First-principles data

| crystal | system | functional | remark | final-state term of ΔEB(Zn 2p3/2) relative to the substrate peak [eV] |
|---|---|---|---|---|
| hydroxylated w-ZnO(0001) with a bridging OH coverage of 5.6 nm⁻² | surface Zn atom (bonded to 4 O; 1.3 Å below the adsorbate-free surface's top heavy atom; one of 3 alike) beside intact adsorbed SiHCl3, coverage 0.92 × 10¹⁴ cm⁻² | r2SCAN ΔSCF on r2SCAN+rVV10 geometries | its lab check passed, but had no case like this; the slab has an unscreened polarization field; at best metastable, as a reacted form is lower; a bond of the surface opens | 0.21 |